Calculated properties

MgGe2SnTe5 [P3m1] | DFT-LDA | N(E) within ~0.2 eV of EF 0.553 states/eV per atom
CrTi2VC4 [C2/m, no. 12], -0.8% (100) biaxial strain | DFT-LDA | N(E) within ~0.2 eV of EF 0.454 states/eV per atom
HgIn [R-3m, no. 166] | r2SCAN+SOC | N(E) within ~0.2 eV of EF 0.418 states/eV per atom | average vF 12.67 10⁵ m/s
ScAl3C3 [P-6m2, no. 187] | DFT (PBEsol) | N(E) within ~0.2 eV of EF 0.506 states/eV per atom | GH 21.66 GPa | VRH-averaged elastic modulus E 61.55 GPa | c11 226.5 GPa | c12 150.8 GPa | c13 49.98 GPa
AuPbAlAs2 [Pmmm, no. 47] | DFT (PBE) | N(E) within ~0.2 eV of EF 0.341 states/eV per atom
Ag4AuCuSn2 [Amm2, no. 38], at the lattice parameters of Ni4AuCuSn2 | DFT (PBEsol) | N(E) within ~0.2 eV of EF 0.227 states/eV per atom
LuNi2Si2 [I4/mmm, no. 139] | WC | N(E) within ~0.2 eV of EF 0.612 states/eV per atom
NbTaO4 [Cmmm], at 2 GPa | MS2 | N(E) within ~0.2 eV of EF 0.472 states/eV per atom
Ti4Hf2CN [P-3m1], on the lattice of Ti4V2CN | DFT (r2SCAN) | N(E) within ~0.2 eV of EF 0.631 states/eV per atom
Zn3BN3 [P4/mmm, no. 123] | rVV10 | N(E) within ~0.2 eV of EF 0.065 states/eV per atom
TiVO4 [I-4m2, no. 119] | DFT (PBE) | N(E) within ~0.2 eV of EF 0.500 states/eV per atom | spin polarization around the Fermi energy 94.13 % | largest single-site spin moment (m_max) 0.949 μ_B
La2TiFeS6 [Fm-3m] | DFT (PBEsol) (remark: doubtful) | N(E) within ~0.2 eV of EF 0.246 states/eV per atom
Pt2CoNi2Al5 [C2/m, no. 12], +1.6% strain along [010], no Poisson relaxation | WC | N(E) within ~0.2 eV of EF 0.429 states/eV per atom
La2CrFeO6 [P4/mmm] | DFT (PBE) (remark: not the ground state) | N(E) within ~0.2 eV of EF 0.458 states/eV per atom | spin polarization around the Fermi energy 10.56 % | largest single-site spin moment (m_max) 2.800 μ_B
ordered CdS0.5Se0.5 [P4/mmm, no. 123], at p = 8 GPa | DFT (PBEsol) | N(E) within ~0.2 eV of EF 0.116 states/eV per atom
Ca3AlN3 [P4/mmm, no. 123] | DFT (PBEsol) | N(E) within ~0.2 eV of EF 0.332 states/eV per atom
NiAl2 [P-3m1], +0.5% biaxial strain in the (0001) plane | DFT (PBEsol) | N(E) within ~0.2 eV of EF 0.424 states/eV per atom | energy difference ΔE with respect to the unstrained lattice 0.564 meV atom⁻¹ | mean in-plane normal stress in the tension-positive convention 1.246 GPa
BaNi2GeSn [I4mm], +2% uniaxial strain along [110] | DFT (PBE) | N(E) within ~0.2 eV of EF 0.667 states/eV per atom | energy difference ΔE with respect to the unstrained lattice 0.718 meV atom⁻¹ | uniaxial stress (+ tensile, − compressive) 0.571 GPa
NiInCu [I4mm], at 3 GPa | DFT-LDA | N(E) within ~0.2 eV of EF 0.476 states/eV per atom | average vF 7.013 10⁵ m/s
Ti5Nb3 [Pm] | DFT (r2SCAN) | N(E) within ~0.2 eV of EF 1.054 states/eV per atom
Co2FeMg [Fm-3m, no. 225] | revPBE | N(E) within ~0.2 eV of EF 0.827 states/eV per atom | average vF 2.526 10⁵ m/s | spin polarization around the Fermi energy -54.09 % | largest single-site spin moment (m_max) 2.689 μ_B
ZrCd [P4/nmm, no. 129], at the lattice parameters of ZrAg | DFT (PBEsol) | N(E) within ~0.2 eV of EF 0.889 states/eV per atom | average vF 3.277 10⁵ m/s
rock salt GaP | DFT (r2SCAN) | N(E) within ~0.2 eV of EF 0.502 states/eV per atom | average vF 8.153 10⁵ m/s
In [I4/mmm, no. 139] | DFT (r2SCAN) | N(E) within ~0.2 eV of EF 0.424 states/eV per atom | average vF 15.77 10⁵ m/s
B2 NiSi [Pm-3m] | RPBE | N(E) within ~0.2 eV of EF 0.353 states/eV per atom | average vF 6.767 10⁵ m/s | relative energy E_rel (reference: P213 structure) 129.3 meV atom⁻¹
Si4GeSn3 [Cm], +1.2% biaxial strain in the (001) plane | DFT (r2SCAN) | N(E) within ~0.2 eV of EF 0.015 states/eV per atom | energy difference ΔE with respect to the unstrained lattice 2.675 meV atom⁻¹ | mean in-plane normal stress in the tension-positive convention 1.371 GPa
HfTaMo2 [P4/mmm, no. 123], at the lattice parameters of TiTaMo2 | DFT (PBE) | N(E) within ~0.2 eV of EF 1.021 states/eV per atom | average vF 5.417 10⁵ m/s
Mn2IrCo [C2/m, no. 12], at p = 2.5 GPa | DFT (PBEsol) (remark: not the ground state) | N(E) within ~0.2 eV of EF 1.454 states/eV per atom | average vF 2.847 10⁵ m/s | spin polarization around the Fermi energy -9.54 % | largest single-site spin moment (m_max) 0.399 μ_B
Ge2C3 [R3m], at 4 GPa | DFT-LDA | N(E) within ~0.2 eV of EF 0.154 states/eV per atom
ordered Sn0.25Ge0.75 [R3m, no. 160], +3% shear, axes [0001] and [1-100] | DFT (PBE) | N(E) within ~0.2 eV of EF 0.081 states/eV per atom | energy difference ΔE with respect to the unstrained lattice 2.293 meV atom⁻¹ | shear stress 0.893 GPa
Cu3Au-type PtCu3, at the lattice parameters of PtNi3 | DFT (PBE) | N(E) within ~0.2 eV of EF 0.426 states/eV per atom | GH 70.37 GPa | VRH-averaged elastic modulus E 191.3 GPa | c11 276.8 GPa | c12 202.1 GPa | c44 107.4 GPa
beta-FeB [Pnma, no. 62] | DFT (PBEsol) (remark: doubtful) | N(E) within ~0.2 eV of EF 0.863 states/eV per atom